First-principles data

r2SCAN meta-GGA predicts that Sc3Ru3SiAs2 [#189] has an electrons per atom (filled shells, As 4s) of 1.5, a band centre from the Fermi level (filled shells, As 4s) of -12.03 eV, an electrons per atom (filled shells, As 4p) of 3.9 and a band centre from the Fermi level (filled shells, As 4p) of -4.09 eV.